Calculated properties

Crystal & System & Theory & Remark & Result \\
\hline
amorphous In-Ga-Zn oxide (In:Ga:Zn = 3:1:2) & In atom (with a share of the trapped electrons; neighbours O at 2.11, 2.20, 2.21 and 2.27 Å; nearest metal In at 3.02 Å; 3.26 Å from the defect) at interstitial H (charge -1; as a hydroxyl; nearest metals Zn at 2.4 Å, Zn at 2.5 Å, Ga at 2.9 Å, Ga at 3.2 Å and In at 3.3 Å) & DFT-r2SCAN & such values missed their lab check, which had only other elements; a learned potential made the glass; it may ionize in a larger cell; metals trap two of the electrons, and in HSE06 such forms are almost never as stable as charge +1; includes a lasting rearrangement of the glass & quadrupole coupling C_Q of ¹¹⁵In 293 MHz; field-gradient asymmetry η 0.39 \\
amorphous Ga-Zn oxide (Ga:Zn = 2:1) & Ga atom (bonded to 4 O at 1.81 to 1.87 Å) (the 2nd highest in coupling of 4 such), defect-free, quenched sample 6 & DFT-r2SCAN & such values missed their lab check; a learned potential made the glass & quadrupole coupling C_Q of ⁷¹Ga -13.3 MHz; field-gradient asymmetry η 0.45 \\